Calculations on a CuInP2S6-type monolayer of AgBiP2Se6 in its polar form (the polar form is taken with its dipole pointing up, doped by two symmetric gates, carriers at 300 K, atoms held fixed) with LDA (remark: not checked against measurements; rough if the carriers fill a light pocket) yield an E_F relative to the VBM (p_s = 10×10¹³ cm⁻²) of -28 meV, an E_F relative to the VBM (p_s = 3×10¹³ cm⁻²) of 19 meV, an E_F relative to the VBM (p_s = 1×10¹³ cm⁻²) of 52 meV, a Fermi-level offset E_F − E_c at an n-type sheet carrier concentration of 1×10¹³ cm⁻² of 102 meV and a Fermi-level offset E_F − E_c at an n-type sheet carrier concentration of 3×10¹³ cm⁻² of 157 meV.